Computed values

- monoclinic Y3In3AlGaN8 (space group Cm): DFT (r2SCAN) (remark: doubtful: the cell and its end members may not have kept one structure) mixing enthalpy with respect to Cm Y3In3Al2N8 and Cm Y3In3Ga2N8 -0.916 meV/atom